DFT results

Calculations on the type A step (close-packed edge, {100}-type riser) between (111) terraces of Pt (Fm-3m) (unreconstructed, one layer high, from the vicinal (335) surface with terraces 8.8 Å wide) with PBEsol (remark: such dipoles came out smaller than the few measured ones) yield a step dipole moment per repeat unit (positive when it reduces the work function) of 0.076 D.
With r²SCAN+rVV10 on rescaled PBEsol geometries, we obtain for the close-packed A-type ledge, whose riser is a square microfacet, on the (111) face (titanium termination) of TiN (Fm-3m) (unreconstructed, one layer high, from the vicinal (335) surface with terraces 9.5 Å wide, second lowest-energy edge termination in PBEsol at midway chemical potentials, whose least coordinated atom is Ti with 3 neighbours, with 0.33 more N atoms per period than the crystal and its terraces would have) (remark: run without spin, though a magnetic state lies lower; such dipoles came out smaller than the few measured ones) a step dipole moment per repeat unit (positive when it reduces the work function) of 0.495 D.
Calculations on the step along the [01-1] direction, of the type produced by an offcut toward (111), on the (211)-oriented surface of W (Im-3m) (unreconstructed, one layer high, from the vicinal (433) surface with terraces 6.4 Å wide) with PBEsol (remark: such dipoles came out smaller than the few measured ones) yield a step dipole moment per repeat unit (positive when it reduces the work function) of 0.174 D.
With r²SCAN+rVV10 on rescaled PBEsol geometries, we obtain for the [1-12]-oriented step edge on the (110) face of Ir (Fm-3m) (unreconstructed, one layer high, from the vicinal (7 5 -1) surface with terraces 6.6 Å wide) (remark: rough, as it depends on the slab's thickness; such dipoles came out smaller than the few measured ones) a step dipole moment per repeat unit (positive when it reduces the work function) of -0.039 D.
Calculations on the open step along [11-2] on the (111) surface of Ni (Fm-3m) (unreconstructed, one layer high, from the vicinal (132) surface with terraces 4.9 Å wide) with PBEsol (remark: such dipoles came out smaller than the few measured ones) yield a step dipole moment per repeat unit (positive when it reduces the work function) of 0.295 D.